{"formula": "am-InGaZnO4", "case": "In atom (bonded to 5 O at 2.06 to 2.24 Å), defect-free, melt-quenched sample 5", "xc": "DFT-r2SCAN", "remark": "such values missed their lab check, which had only other elements; a learned potential made the glass", "¹¹⁵In nuclear quadrupole coupling constant (C_Q) [MHz]": 319, "quadrupolar asymmetry parameter η_Q": 0.29}
{"formula": "TiSi2 (titanium disilicide)", "sg": "Fddd", "case": "Si excess of 0.2 at.%, cell axes labeled in order of increasing length", "xc": "r2SCAN + transition-state theory with r2SCAN vibrations", "remark": "this method missed its lab check on diffusion in compounds; leaves out a mechanism that could be faster; a lower path may exist", "activation energy for net-transport (not tracer) diffusion of Si along the a axis at 300 °C [eV]": 1.31, "log₁₀ of the a-axis Si diffusivity for net mass transport (not the tracer diffusivity) in cm²/s at 100 °C": -20.9, "log₁₀ of the a-axis Si diffusivity for net mass transport (not the tracer diffusivity) in cm²/s at 300 °C": -14.8, "log₁₀ of the a-axis Si diffusivity for net mass transport (not the tracer diffusivity) in cm²/s at 400 °C": -13.1, "frequency factor D_0 for net Si transport along a (not the tracer value) [cm²/s]": 0.0005, "a-axis diffusion activation volume of Si for net transport, not tracer diffusion [atomic volumes]": 0.29}
{"formula": "adsorbate-free Cu (111) facet", "case": "surface Cu atom (bonded to 9 Cu, and to 2 C of the adsorbate; 0.1 Å above the adsorbate-free surface's top heavy atom) beside the adsorbed product of the step RuCp2 → Ru(C5H5)* + C5H5*, adsorbed at a surface density of 1.14 × 10¹⁴ per cm²", "xc": "r2SCAN ΔSCF on r2SCAN+rVV10 geometries", "remark": "its lab check passed, but had no case like this; the product may have lower forms", "Cu 2p3/2 binding energy (referenced to the Fermi level, calibrated to one measured line) [eV]": 932.73, "Cu 2p3/2 core-level shift with respect to the substrate line [eV]": -0.07, "Cu 2p3/2 initial-state shift vs. the substrate line [eV]": -0.17, "final-state component of the Cu 2p3/2 CLS (referenced to the substrate line) [eV]": 0.10}
{"formula": "*SiHN(CH3)2 → *N(CH3)2 + *SiH on the Si-terminated (111) facet of CoSi2", "xc": "harmonic transition-state theory on RPBE//rev-vdW-DF2", "decadic logarithm of the forward rate coefficient in s⁻¹ at 200 °C": 10.8, "decadic logarithm of the forward rate coefficient in s⁻¹ at 300 °C": 11.2, "decadic logarithm of the forward rate coefficient in s⁻¹ at 400 °C": 11.5, "log10 of the reverse rate constant in s⁻¹ at 300 °C, per site at unit coverages": 10.7}
{"formula": "quartz (silica)", "sg": "P3221", "case": "C_Si–Ga_Si complex, charge state 0, total spin 1/2, approximate point group C1", "xc": "DFT-HSE06", "spin population summed over all C atoms [electrons]": 0.00, "spin population summed over all Ga atoms [electrons]": 0.00, "spin population summed over all O atoms [electrons]": 1.00, "spin population summed over all Si atoms [electrons]": 0.00}
{"formula": "CH3CNCH/Ir(111)", "xc": "rev-vdW-DF2", "d_min(C–Ir), adsorbate C to surface Ir [Å]": 2.02, "C–H bond distance in the adsorbate [Å]": 1.10, "longest C–N bond in the adsorbed species [Å]": 1.38, "d_C–C of the adsorbed species [Å]": 1.49}
{"formula": "clean (100)-oriented TiN surface", "case": "H2 adsorbed on a full inhibitor layer of 3-hexyne (bound by hexyne → C6H9* + ½ H2; 2.8 per nm²), 1.78 nm² periodic slab, gas held at 10 Pa", "xc": "transition-state theory on rev-vdW-DF2//r2SCAN+rVV10", "remark": "r2SCAN+rVV10 missed its lab check on layers' densities and losses", "common logarithm of the fraction of sites occupied by the intact molecule at equilibrium at 250 °C, disregarding reactions": -9.0}
{"formula": "ferroelectric orthorhombic zirconia", "case": "Cl_i", "xc": "DFT-r2SCAN", "remark": "the guest may have taken a host atom's site; this charge state isn't settled", "Bader charge on Cl for defect charge state q = +2 [e]": -0.66}
{"formula": "COH(ads) → OH(ads) + C(ads) on mixed-terminated (Al/Co) CoAl(110)", "xc": "harmonic transition-state theory on rev-vdW-DF2", "remark": "this method missed its lab check on barriers", "decadic logarithm of the forward rate coefficient in s⁻¹ at 200 °C": 2.7, "decadic logarithm of the forward rate coefficient in s⁻¹ at 300 °C": 4.5, "decadic logarithm of the forward rate coefficient in s⁻¹ at 400 °C": 5.7, "log10 of the reverse rate constant in s⁻¹ at 300 °C, per site at unit coverages": 2.8}
{"formula": "In4AsP3", "sg": "P-43m", "case": "interstitial Ti, an ordered alloy", "xc": "r2SCAN+rVV10", "Bader charge on Ti for defect charge state q = +4 [e]": 1.55, "Bader charge on Ti for defect charge state q = +3 [e]": 1.45, "Bader charge on Ti for defect charge state q = +2 [e]": 1.29, "Bader charge on Ti for defect charge state q = +1 [e]": 1.07}
{"formula": "zinc blende boron nitride", "case": "La_B, electrically neutral, 1x10^20 defects/cc", "xc": "r2SCAN + T-matrix and Boltzmann transport", "remark": "this method missed its lab check", "relative reduction in κ_ph (300 K) [%]": 70, "defect-induced thermal resistivity at room temperature [m K/kW]": 2.9}
{"formula": "diamond cubic Si", "sg": "Fd-3m", "case": "In on Si's site next to interstitial Si, charge 0, spin 1/2, about Cs symmetry, nucleus: Si with 4 Si at 2.35 to 2.40 Å, 2.73 Å from the atom with the most spin", "xc": "DD-PBE0 on HSE06 geometries", "remark": "probably depends on the cell's size; rough, as it's sensitive to the k-mesh; the isotropic part lacks core polarization", "²⁹Si Fermi contact term [MHz]": -4.24, "²⁹Si dipolar hyperfine coupling T (A∥ = a_iso + 2T) [MHz]": 0.45}
{"formula": "4H-silicon carbide", "sg": "P63mc", "case": "F_C, 4H polytype, charge 0, spin 1/2, on the quasi-cubic site of C, about Cs symmetry, nucleus: Si with 4 C at 1.89 to 1.90 Å, 2.65 Å from the atom with the most spin, mean of 2 alike", "xc": "DFT-HSE06", "site spin magnetisation (Voronoi-cell integration) [electrons]": 0.065, "s-orbital spin population in the atom's PAW sphere [electrons]": 0.002, "p contribution to the site's PAW-sphere spin magnetisation [electrons]": 0.003, "N_d↑ − N_d↓ in the atom's PAW sphere [electrons]": 0.017}
{"formula": "TaAs", "sg": "I41md", "case": "free-standing 1.72 nm thick (100) film, 10 atomic layers, 300 K, current along [001]", "xc": "PBEsol on rescaled r2SCAN geometries", "remark": "not checked against measurements", "ballistic conductance per unit width at E − E_F = -0.2 eV [G₀/nm]": 2.71, "ballistic conductance per unit width at E − E_F = -0.1 eV [G₀/nm]": 2.38, "ballistic conductance per unit width at E − E_F = +0.1 eV [G₀/nm]": 2.21, "ballistic conductance per unit width at E − E_F = +0.2 eV [G₀/nm]": 3.70}
{"formula": "rearranged form of bare β-Si3N4(0001), after replacing 2 N by 3 O at 1.3 places per nm²", "case": "reaction 2 N(surface) + 3 H2O(g) → 3 O(surface) + 2 NH3(g), 1.50 nm² surface cell", "xc": "r2SCAN+rVV10", "remark": "not checked against measurements; a rebuilt layer, which a real surface needn't reach; its edge-sharing tetrahedra may be unusually reactive", "integral reaction energy at this coverage, averaged from zero coverage [eV]": -5.26, "average reaction energy from 0.7 per nm² to this coverage [eV]": -5.74}
{"formula": "gaseous Nb(SH)", "case": "name: (sulfanyl)niobium", "xc": "CCSD(T)//ωB97X-D3(BJ)", "remark": "not checked against measurements", "vertical IP [eV]": 7.05, "adiabatic ionization energy (AIE) [eV]": 7.03}
{"formula": "AlN(10-10), with one NH2 on each top Al and one H on each top N", "case": "reaction N-H* + ZnEt2 → N-ZnEt* + C2H6 (first ligand exchange), 0.93 nm² cell", "xc": "rev-vdW-DF2//r2SCAN+rVV10", "remark": "not checked against measurements", "precursor-state adsorption energy before reaction (negative = bound) [eV]": -0.50, "energy change on going from the separated reactants to the separated products [eV]": -1.25, "E_rxn at the most stable site found (separated products vs. separated reactants) [eV]": -1.34, "ΔE_rxn from the separated reactants to the adsorbed products, prior to desorption [eV]": -1.48, "energy of desorption of the gaseous product [eV]": 0.23}
{"formula": "P21/c monoclinic phase of ZrO2 with Lu dopants at 6.25% of cation sites and charge-neutralizing O vacancies at 1.56% of sites", "case": "film constrained in plane to the (001) net of the polar phase, biaxially strained by -2%, own lowest-energy orientation, alloy modeled by one Zr30Lu2O63 SQS", "xc": "r2SCAN+rVV10", "mean Born effective charge on Lu atoms [e]": 3.84, "mean Born effective charge on Zr atoms [e]": 5.28, "mean Born effective charge on O atoms [e]": -2.64}
{"formula": "chlorine-on-oxygen substitutional defect in amorphous indium-gallium-zinc oxide (In:Ga:Zn molar ratio of 1:1:2)", "xc": "DD-PBE0", "remark": "a learned potential made the glass; not checked against measurements; the sites that gave a value needn't be typical", "width (standard deviation) of the distribution over sites of V_O filling energies (from half a molecule of Cl2, charge going from 0 to +1, E_F = E_CBM) [eV]": 0.25}
{"formula": "fluorine-on-oxygen substitutional defect in amorphous indium-gallium-zinc oxide (In:Ga:Zn molar ratio of 1:2:1)", "case": "O site originally coordinated by three Ga at 1.88, 1.93 and 1.98 Å, Fermi level at the CBM, relative to ½F2 and ½O2", "xc": "DD-PBE0", "remark": "a learned potential made the glass; not checked against measurements; one site in one model; includes a lasting rearrangement of the glass", "charged-state formation energy (q = -1) [eV]": 0.81}
{"formula": "free-standing Al2O3(001) (θ parent phase, C2/m, thickness of 6 cation layers)", "case": "hkl for a 11.8 × 2.9 × 5.6 Å cell, 2×1 in-plane cell, +5 H2O per face per 34 Å²", "xc": "r2SCAN+rVV10", "remark": "not checked against measurements", "expansion (+) or contraction (−) of the 1–2 cation layer spacing relative to bulk (numbering starts at the outermost layer, both faces averaged) [%]": 0.3, "expansion (+) or contraction (−) of the 2–3 cation layer spacing relative to bulk (numbering starts at the outermost layer, both faces averaged) [%]": 0.1, "expansion (+) or contraction (−) of the 3–4 cation layer spacing relative to bulk (numbering starts at the outermost layer, both faces averaged) [%]": 0.1}
{"formula": "Si(001)–Si3N4 interface", "case": "N atom (bonded to 3 Si at 1.71 to 1.76 Å; 2.6 Å from the defect's centre; 0.1 Å into the amorphous Si3N4 from the interface) at an N dangling bond (backed by two Si) with O in place of the N (charge 0; 0.6 Å into the amorphous Si3N4 from the interface) in a stack", "xc": "r2SCAN ΔSCF on HSE06 geometries", "remark": "atoms' shifts narrowly missed their lab check; one small model of the interface", "nitrogen 1s binding energy minus its average over the interior of the amorphous Si3N4 lacking the defect [eV]": -0.36}
{"formula": "SiH2F2 adsorbed on Si-terminated TaSi2(10-12)", "xc": "optB88-vdW//rev-vdW-DF2", "remark": "the same calculation in rev-vdW-DF2 missed its lab check", "adsorption energy E_ads (negative = bound) [eV]": -0.67, "formation energy relative to HF(g), SiH4(g) and H2(g) [eV]": -3.26}
{"formula": "bare (0001) face of ruthenium", "case": "benzotriazole adsorbed, 1.01 nm² supercell", "xc": "transition-state theory on rev-vdW-DF2//r2SCAN+rVV10", "remark": "this method missed its lab check on desorption", "Arrhenius parameter E_a of molecular desorption at 250 °C [eV]": 2.76, "log10 of the first-order rate constant for molecular desorption in s⁻¹ at 150 °C": -13.5, "log10 of the first-order rate constant for molecular desorption in s⁻¹ at 250 °C": -7.2, "log10 of the first-order rate constant for molecular desorption in s⁻¹ at 350 °C": -3.0, "log10 of the first-order rate constant for molecular desorption in s⁻¹ at 450 °C": 0.1}
{"formula": "amorphous In-Ga-Zn oxide (In:Ga:Zn = 3:1:2)", "case": "O atom (bonded to 3 In and 1 Zn; 2.59 Å from the defect) at an O vacancy (charge 0; the missing O was bonded to 3 In; nearest metals In at 1.3 Å, In at 1.9 Å, In at 2.6 Å, In at 3.6 Å and Zn at 3.8 Å)", "xc": "HSE06 on r2SCAN geometries", "remark": "such values missed their lab check; a learned potential made the glass", "¹⁷O quadrupolar coupling constant C_Q [MHz]": -2.45}
{"formula": "gas-phase dissociation Ga(SiMe3)Cl2⁻ → GaCl2 + SiMe3⁻", "xc": "ωB97M-V//ωB97X-D3(BJ)", "remark": "not checked against measurements", "0 K dissociation energy [eV]": 3.44}
{"formula": "gas-phase reaction CoCp(CO)(N2) → CoCp(CO) + N2", "xc": "r2SCAN-D4//PBE0-D3(BJ)", "remark": "this method missed its lab check; a ground state's spin is unsure", "bond strength as the dissociation enthalpy at T = 298 K [kJ mol⁻¹]": 78.2}
{"formula": "anatase (titanium dioxide)", "case": "Pt_Ti", "xc": "DFT-r2SCAN", "remark": "the spin is unsure", "on-site magnetic moment of Pt in the +4 charge state, integrated over the PAW sphere [μB]": 0.45, "on-site magnetic moment of Pt in the +3 charge state, integrated over the PAW sphere [μB]": 0.81, "on-site magnetic moment of Pt in the +2 charge state, integrated over the PAW sphere [μB]": 0.66, "on-site magnetic moment of Pt in the +1 charge state, integrated over the PAW sphere [μB]": 0.39}
{"formula": "monoclinic (P21/c) Hf0.5Zr0.5O2 with La on 6.25% of the cation sites and Ta on 6.25% of the cation sites", "case": "clamped to the polar phase's (001) plane at 0% biaxial strain, in its own lowest orientation, one quasi-random Hf14Zr14La2Ta2O64 cell", "xc": "DFT (LDA)", "remark": "not checked against measurements", "calculated energy gap (counting any defect levels) [eV]": 3.50}
{"formula": "gaseous RuHF4", "xc": "ωB97M-V//PBE0-D3(BJ)", "ΔE(BS doublet − quartet) [kJ mol⁻¹]": 50.2}
{"formula": "zinc blende AlN with Nd on 8.33% of the cation sites", "case": "stress-free, one quasi-random Al44Nd4N48 cell", "xc": "HSE06 on r2SCAN+rVV10 geometries", "remark": "this method missed its lab check; 4f levels left out", "calculated energy gap (counting any defect levels) [eV]": 4.05}
{"formula": "the gas-phase dissociative ionization e⁻ + Si(OSiH3) → Si + SiH3O⁺ (rearranged) + 2 e⁻", "xc": "CCSD(T)//ωB97X-D3(BJ)", "remark": "not checked against measurements", "thermochemical onset at 0 K [eV]": 11.38}